Computed values

With DFT (PBEsol), we obtain for ordered GaP0.25Sb0.75 [#65] a volume of 21.5 Å³/atom.
Calculations on AgCuGeHgSe4 [#82] (+0.5% biaxial strain in the (100) plane) with PET-MAD-S 1.6+D3(BJ) (machine-learned potential) yield a volume of 24.5 Å³/atom.